Within r²SCAN+SOC, Sr(NH3)2Br2 (C2/m, no. 12) is found to have a spin splitting ΔEVB of 0.00 meV, a linear-in-k valence-band spin-splitting parameter of 0.00 eV Å, a conduction band spin-splitting energy of 0.00 meV and a coefficient α of the linear-in-k spin splitting in the conduction band of 0.00 eV Å.
Within r²SCAN+SOC, oP32-germanium is found to have a spin splitting ΔEVB of 0.00 meV, a linear-in-k valence-band spin-splitting parameter of 0.00 eV Å, a conduction band spin-splitting energy of 0.00 meV and a coefficient α of the linear-in-k spin splitting in the conduction band of 0.00 eV Å.
PbMgCdF6 (P-31c, no. 163) was studied in r²SCAN+SOC, where its spin splitting ΔEVB equals 0.00 meV, its linear-in-k valence-band spin-splitting parameter equals 0.00 eV Å, its conduction band spin-splitting energy equals 0.00 meV and its coefficient α of the linear-in-k spin splitting in the conduction band equals 0.00 eV Å.
bismuth zinc titanate (Cm, no. 8) was studied in r²SCAN+SOC, where its spin splitting ΔEVB equals 0.00 meV, its conduction band spin-splitting energy equals 66 meV and its coefficient α of the linear-in-k spin splitting in the conduction band equals 0.77 eV Å.
Ge4SiSe6 (Cc) was studied in r²SCAN+SOC, where its spin splitting ΔEVB equals 62 meV and its conduction band spin-splitting energy equals 68 meV.
Within r²SCAN+SOC, ZrHSeI (R3m, no. 160) is found to have a spin splitting ΔEVB of 120 meV and a conduction band spin-splitting energy of 23 meV.
NaPbLaBr6 (P-31c, no. 163) was studied in r²SCAN+SOC, where its spin splitting ΔEVB equals 0.00 meV, its linear-in-k valence-band spin-splitting parameter equals 0.00 eV Å, its conduction band spin-splitting energy equals 0.00 meV and its coefficient α of the linear-in-k spin splitting in the conduction band equals 0.00 eV Å.
CuHg2AlS4 (I-4, no. 82) was studied in r²SCAN+SOC, where its spin splitting ΔEVB equals 1 meV, its linear-in-k valence-band spin-splitting parameter equals 0.13 eV Å and its conduction band spin-splitting energy equals 0.00 meV.
BaPtS6 (P-1, no. 2) was studied in r²SCAN+SOC, where its spin splitting ΔEVB equals 0.00 meV, its linear-in-k valence-band spin-splitting parameter equals 0.00 eV Å, its conduction band spin-splitting energy equals 0.00 meV and its coefficient α of the linear-in-k spin splitting in the conduction band equals 0.00 eV Å.
Within r²SCAN+SOC, RbAgAu2S2 (C2/m) is found to have a spin splitting ΔEVB of 0.00 meV, a linear-in-k valence-band spin-splitting parameter of 0.00 eV Å, a conduction band spin-splitting energy of 0.00 meV and a coefficient α of the linear-in-k spin splitting in the conduction band of 0.00 eV Å.
KYZnBr6 (P-31c) was studied in r²SCAN+SOC, where its spin splitting ΔEVB equals 0.00 meV, its linear-in-k valence-band spin-splitting parameter equals 0.00 eV Å, its conduction band spin-splitting energy equals 0.00 meV and its coefficient α of the linear-in-k spin splitting in the conduction band equals 0.00 eV Å.
Within r²SCAN+SOC, CaZn2Br6·6H2O (C2/m) is found to have a spin splitting ΔEVB of 0.00 meV, a linear-in-k valence-band spin-splitting parameter of 0.00 eV Å, a conduction band spin-splitting energy of 0.00 meV and a coefficient α of the linear-in-k spin splitting in the conduction band of 0.00 eV Å.
Within r²SCAN+SOC, C15H15N3O5S (P-1) is found to have a spin splitting ΔEVB of 0.00 meV, a linear-in-k valence-band spin-splitting parameter of 0.00 eV Å, a conduction band spin-splitting energy of 0.00 meV and a coefficient α of the linear-in-k spin splitting in the conduction band of 0.00 eV Å.
Within r²SCAN+SOC, Rb2InBr5 (I4mm) is found to have a spin splitting ΔEVB of 63 meV and a conduction band spin-splitting energy of 0.00 meV.
Within r²SCAN+SOC, Fr2TlScCl6 (Fm-3m, no. 225) is found to have a spin splitting ΔEVB of 0.00 meV, a linear-in-k valence-band spin-splitting parameter of 0.00 eV Å, a conduction band spin-splitting energy of 0.00 meV and a coefficient α of the linear-in-k spin splitting in the conduction band of 0.00 eV Å.
Within r²SCAN+SOC, cesium silver antimony bromide double perovskite (Fm-3m, no. 225) is found to have a spin splitting ΔEVB of 0.00 meV, a linear-in-k valence-band spin-splitting parameter of 0.00 eV Å, a conduction band spin-splitting energy of 0.00 meV and a coefficient α of the linear-in-k spin splitting in the conduction band of 0.00 eV Å.
Within r²SCAN+SOC, TlNbO3 (R-3) is found to have a spin splitting ΔEVB of 0.00 meV, a linear-in-k valence-band spin-splitting parameter of 0.00 eV Å, a conduction band spin-splitting energy of 0.00 meV and a coefficient α of the linear-in-k spin splitting in the conduction band of 0.00 eV Å.
Within r²SCAN+SOC, BiIn2AlS6 (C2/c, no. 15) is found to have a spin splitting ΔEVB of 0.00 meV, a linear-in-k valence-band spin-splitting parameter of 0.00 eV Å, a conduction band spin-splitting energy of 0.00 meV and a coefficient α of the linear-in-k spin splitting in the conduction band of 0.00 eV Å.
Within r²SCAN+SOC, Na2TlAcBr6 (R3, no. 146) is found to have a spin splitting ΔEVB of 11 meV, a linear-in-k valence-band spin-splitting parameter of 0.09 eV Å, a conduction band spin-splitting energy of 120 meV and a coefficient α of the linear-in-k spin splitting in the conduction band of 0.54 eV Å.
Within r²SCAN+SOC, C20H20Br4I2N4 (P-1, no. 2) is found to have a spin splitting ΔEVB of 0.00 meV, a linear-in-k valence-band spin-splitting parameter of 0.00 eV Å, a conduction band spin-splitting energy of 0.00 meV and a coefficient α of the linear-in-k spin splitting in the conduction band of 0.00 eV Å.
Within r²SCAN+SOC, Cs4CaPb3F12 (Im-3m, no. 229) is found to have a spin splitting ΔEVB of 0.00 meV, a linear-in-k valence-band spin-splitting parameter of 0.00 eV Å, a conduction band spin-splitting energy of 0.00 meV and a coefficient α of the linear-in-k spin splitting in the conduction band of 0.00 eV Å.
Within r²SCAN+SOC, Zn2AsBr (I-42d, no. 122) is found to have a spin splitting ΔEVB of 24 meV and a conduction band spin-splitting energy of 0.00 meV.
Within r²SCAN+SOC, FrTl(SeO4)2 (R-3, no. 148) is found to have a spin splitting ΔEVB of 0.00 meV, a linear-in-k valence-band spin-splitting parameter of 0.00 eV Å, a conduction band spin-splitting energy of 0.00 meV and a coefficient α of the linear-in-k spin splitting in the conduction band of 0.00 eV Å.
K4(H3PO4)(HSO4)2(SO4) (P1, no. 1) was studied in r²SCAN+SOC, where its spin splitting ΔEVB equals 0.00 meV and its conduction band spin-splitting energy equals 0.00 meV.
Within r²SCAN+SOC, Cs2RbAgCl4 (Cmcm) is found to have a spin splitting ΔEVB of 0.00 meV, a linear-in-k valence-band spin-splitting parameter of 0.00 eV Å, a conduction band spin-splitting energy of 0.00 meV and a coefficient α of the linear-in-k spin splitting in the conduction band of 0.00 eV Å.
Within r²SCAN+SOC, C24H24N2O12 (P-1, no. 2) is found to have a spin splitting ΔEVB of 0.00 meV, a linear-in-k valence-band spin-splitting parameter of 0.00 eV Å, a conduction band spin-splitting energy of 0.00 meV and a coefficient α of the linear-in-k spin splitting in the conduction band of 0.00 eV Å.
C7H8ClN3O4S2 (P21) was studied in r²SCAN+SOC, where its spin splitting ΔEVB equals 0.00 meV and its conduction band spin-splitting energy equals 0.00 meV.
Tl5Ag3(P2S6)2 (C2/c, no. 15) was studied in r²SCAN+SOC, where its spin splitting ΔEVB equals 0.00 meV, its linear-in-k valence-band spin-splitting parameter equals 0.00 eV Å, its conduction band spin-splitting energy equals 0.00 meV and its coefficient α of the linear-in-k spin splitting in the conduction band equals 0.00 eV Å.
Cs4UO2(CO3)3 (C2/c, no. 15) was studied in r²SCAN+SOC, where its spin splitting ΔEVB equals 0.00 meV, its linear-in-k valence-band spin-splitting parameter equals 0.00 eV Å, its conduction band spin-splitting energy equals 0.00 meV and its coefficient α of the linear-in-k spin splitting in the conduction band equals 0.00 eV Å.
Within r²SCAN+SOC, Th(SO4)(TeO3) (P21/c, no. 14) is found to have a spin splitting ΔEVB of 0.00 meV, a linear-in-k valence-band spin-splitting parameter of 0.00 eV Å, a conduction band spin-splitting energy of 0.00 meV and a coefficient α of the linear-in-k spin splitting in the conduction band of 0.00 eV Å.
Within r²SCAN+SOC, C14H10BrN3O3 (P1) is found to have a spin splitting ΔEVB of 0.00 meV and a conduction band spin-splitting energy of 0.00 meV.
Within r²SCAN+SOC, K2Te2O5 (P21/c) is found to have a spin splitting ΔEVB of 0.00 meV, a linear-in-k valence-band spin-splitting parameter of 0.00 eV Å, a conduction band spin-splitting energy of 0.00 meV and a coefficient α of the linear-in-k spin splitting in the conduction band of 0.00 eV Å.